DFT results

formula  space group  case  functional  result
Co<sub>4</sub>Mn<sub>3</sub>Ge<sub>2</sub>  P-3m1  -  DFT-r2SCAN  lowest optical phonon at the zone centre (negative if imaginary) 122.0 cm⁻¹
PSeCl  P3m1  -  rVV10  lowest optical phonon at the zone centre (negative if imaginary) 97.89 cm⁻¹
SnTiS2Se2  P3m1  -  rVV10  lowest optical phonon at the zone centre (negative if imaginary) 14.52 cm⁻¹
Y6Zn3AlGa2  Immm  +1.2% uniaxial strain along [001]  PET-OMat-S (machine-learned potential)  lowest optical phonon at the zone centre (negative if imaginary) 58.07 cm⁻¹
ZnSr<sub>2</sub>S<sub>2</sub>F<sub>2</sub>  P-4m2  -  DFT-HSE06  lowest optical phonon at the zone centre (negative if imaginary) 84.68 cm⁻¹
RuWNbC<sub>3</sub>  Cm  -  DFT-PBEsol  lowest optical phonon at the zone centre (negative if imaginary) 185.0 cm⁻¹; electron-phonon coupling constant λ 0.371; electrons' mean free path at 300 K 6.589 nm
NbFr<sub>2</sub>SeCl<sub>5</sub>  I4mm  +1.5% uniaxial strain parallel to [001]  DFT-r2SCAN  lowest optical phonon at the zone centre (negative if imaginary) 34.58 cm⁻¹; mean electronic relative permittivity 3.198; long-wavelength refractive index (mean over directions) 1.788; birefringence (extraordinary less ordinary index) 0.085
GaPtCa<sub>2</sub>N  P4/mmm  -  vdW-DF-cx  lowest optical phonon at the zone centre (negative if imaginary) 17.75 cm⁻¹
Ni2Ga2Si  P-3m1  -  PET-OMat-S (machine-learned potential)  lowest optical phonon at the zone centre (negative if imaginary) 134.8 cm⁻¹
AlZnPdRh  P4mm  under uniaxial strain of +3% in the [110] direction, other dimensions fixed  PET-MAD-S 1.6 (machine-learned potential)  lowest optical phonon at the zone centre (negative if imaginary) 103.9 cm⁻¹
Mg4RhAu  P4/mmm  -  HSE12s  lowest optical phonon at the zone centre (negative if imaginary) 52.87 cm⁻¹
AuMg<sub>2</sub>Eu  Cmcm  -  HSEsol  lowest optical phonon at the zone centre (negative if imaginary) 50.55 cm⁻¹
CuSrSeF  P4/nmm  +2% uniaxial strain parallel to [110]  WC  lowest optical phonon at the zone centre (negative if imaginary) 40.93 cm⁻¹
Cs3Ag2Cl2Br3  I4/mmm  +2% uniaxial strain along [110], other dimensions held  DFT-PBEsol  lowest optical phonon at the zone centre (negative if imaginary) 16.01 cm⁻¹; mean electronic relative permittivity 3.200; long-wavelength refractive index (mean over directions) 1.789
MgRbSbI<sub>6</sub>  P312  at 4 gigapascals  PET-OMAD-S (machine-learned potential)  lowest optical phonon at the zone centre (negative if imaginary) -29.40 cm⁻¹
alpha-tungsten diphosphide  -  +3% equibiaxial strain in (100)  DFT-PBEsol  lowest optical phonon at the zone centre (negative if imaginary) 120.8 cm⁻¹